monoclinic cobalt aluminide (space group Cm), ε_biax = -1% in the (010) plane by PBEsol -> density of states within about 0.2 eV of the Fermi level 0.843 states/eV per atom, spin polarisation near the Fermi level -21.08 %, largest spin moment on one atom 0.422 μB, energy relative to the unstrained cell 2.348 meV/atom, mean in-plane stress, positive in tension -3.108 GPa
trigonal ordered W0.5Mo0.5N (space group P3m1) by RPBE -> density of states within about 0.2 eV of the Fermi level 0.354 states/eV per atom
orthorhombic GePbCSn (space group Pmm2) by PBEsol (remark: doubtful: it relaxed to a cell whose proportions differ from the given one's by over 8%) -> density of states within about 0.2 eV of the Fermi level 0.344 states/eV per atom, mean Fermi velocity 6.413 10⁵ m/s
rhombohedral ordered Sn0.2Ge0.4Si0.4 (space group R3m) by WC -> density of states within about 0.2 eV of the Fermi level 0.165 states/eV per atom
rhombohedral CdSnTe2 (space group R-3m), 3 GPa by PBEsol -> density of states within about 0.2 eV of the Fermi level 0.283 states/eV per atom, mean Fermi velocity 7.141 10⁵ m/s
cubic ordered Mg0.75Hg0.25 (space group Pm-3m) by PBEsol -> density of states within about 0.2 eV of the Fermi level 0.388 states/eV per atom, mean Fermi velocity 10.57 10⁵ m/s, shear modulus (Hill average) 19.03 GPa, Young's modulus (Hill average) 50.29 GPa, elastic constant C11 62.78 GPa, elastic constant C12 38.89 GPa
monoclinic TaGaSe4 (space group P2/m), -1.5% uniaxial strain parallel to [001] by rev-vdW-DF2 -> density of states within about 0.2 eV of the Fermi level 0.268 states/eV per atom, energy relative to the unstrained cell 1.190 meV/atom, uniaxial stress, positive in tension -1.141 GPa
Ru2Cu (space group I4/mcm) by PBE -> density of states within about 0.2 eV of the Fermi level 1.160 states/eV per atom
T′-lanthanum cuprate by PBE (remark: doubtful) -> density of states within about 0.2 eV of the Fermi level 0.117 states/eV per atom
ZrTi2N3 (space group P-3m1), at 5 GPa by PBEsol -> density of states within about 0.2 eV of the Fermi level 0.346 states/eV per atom
hexagonal Ni3Mn2La (space group P6/mmm) by PBEsol -> density of states within about 0.2 eV of the Fermi level 0.811 states/eV per atom, spin polarisation near the Fermi level -13.95 %, largest spin moment on one atom 3.069 μB
VWCN (space group Pmn21) by revPBE -> density of states within about 0.2 eV of the Fermi level 0.136 states/eV per atom